Computed values

* magnesium cadmium oxide (Mg<sub>2</sub>CdO<sub>3</sub>) (P4/nmm): HSE06 calculated electronic band gap 2.25 eV
* ordered K0.25Rb0.75SrAs (I4mm): optPBE-vdW atomic volume 39.5 Å³/atom
* Nb-Rh-Zn compound NbRh<sub>2</sub>Zn (P4/mmm), in the MoRh<sub>2</sub>Zn lattice: PBEsol basal-plane ρλ 6.065 10⁻¹⁶ Ω m², ρλ along the c-axis 6.510 10⁻¹⁶ Ω m²
* Mg-Cu-In compound Mg<sub>3</sub>Cu<sub>2</sub>In (P4/mmm), +1.5% biaxial (001) strain at constant perpendicular cell length: r2SCAN average nearest-neighbor distance 2.792 angstrom, smallest first-neighbour distance of indium 3.145 angstrom
* Ta-Li compound Ta<sub>2</sub>Li (P2<sub>1</sub>/m), external pressure of 5 GPa: MS-PBEl density of states N(E) averaged over approximately E<sub>F</sub> ± 0.2 eV 0.920 states/eV per atom
* C<sub>4</sub>GePb<sub>2</sub>Si<sub>2</sub>Sn (P1), -0.5% uniaxial deformation along [001]: r2SCAN frequency of the lowest Γ-point optical mode (negative values denote imaginary frequencies) 89.08 cm⁻¹
* nickel germanide (Ni<sub>7</sub>Ge) (Fm-3m), under biaxial strain of +3.6% in the (001) plane: r2SCAN density of states N(E) averaged over approximately E<sub>F</sub> ± 0.2 eV 0.912 states/eV per atom, electron spin polarization in an energy window around E<sub>F</sub> -59.49 %, largest local magnetic moment (spin contribution) 0.838 μ_B, strain energy E<sub>s</sub> 20.01 meV per atom, mean biaxial stress (tension positive) 7.402 GPa
* La-Y-Au-Hg compound La<sub>5</sub>YAu<sub>4</sub>Hg<sub>2</sub> (I4mm): r2SCAN+SOC ΔH<sub>f</sub> -0.80 eV atom⁻¹
* CsCl-type FeSi, under biaxial strain of -1% in the (110) plane: TM (remark: doubtful: the average over energy may be far from the value at the Fermi level itself, and can even change the other way) density of states N(E) averaged over approximately E<sub>F</sub> ± 0.2 eV 0.281 states/eV per atom
* Y4Sb3As (Pm-3m): r2SCAN polycrystalline transverse sound velocity 2.745 km s⁻¹, elastic Debye temperature θ<sub>D</sub> 295.9 K
* H<sub>4</sub>Li<sub>4</sub>OS<sub>3</sub> (Pm): LDA (remark: doubtful: it includes the strain energy of another functional's geometry) E<sub>mix</sub> (ref. LiOH and LiSH, both Ama2) 20.66 meV per atom
* Zr-Ti-Pd compound ZrTiPd (P4/nmm), under biaxial strain of +1.6% in the (001) plane: rev-vdW-DF2 atomic volume 18.0 Å³/atom